{"formula": "MoS2, doped with 10^16.65 cm⁻³ Ta, grown at 400 °C with anion share 1", "xc": "HSE06 defect energies with mass action", "log₁₀(p/cm⁻³)": 16.19, "log₁₀ of the solute saturation concentration in cm⁻³": 20.25, "supersaturation (μ − μ_sat) [eV]": -0.839}